DFT results

| crystal | case | functional | remark | C_Q (e²qQ/h) of ¹⁷O [MHz] |
|---|---|---|---|---|
| amorphous InGaZnO4 | O atom (bonded to 1 In, 1 Ga and 2 Zn; to 1 In, 1 Ga and 1 Zn without the defect; 3.07 Å from the defect) at interstitial H (charge -1; as H on metal; nearest metals Ga at 1.7 Å, Zn at 1.7 Å, Ga at 3.0 Å, In at 3.3 Å and Ga at 3.4 Å) | LAK on r2SCAN geometries | such values missed their lab check; a learned potential made the glass; the structure isn't a minimum in HSE06; usually not the lowest form at this charge | -3.02 |